An O atom (bonded to 1 In and 2 Ga; 2.80 Å from the defect) at an O vacancy (charge +2; the missing O was bonded to 2 In and 1 Ga; nearest metals Ga at 2.1 Å, In at 2.5 Å, In at 2.5 Å, Ga at 2.6 Å and Ga at 3.3 Å) in amorphous InGaZnO4 was studied in HSE06 on r2SCAN geometries (remark: such values missed their lab check; a learned potential made the glass), where its quadrupole coupling C_Q of ¹⁷O equals 5.75 MHz.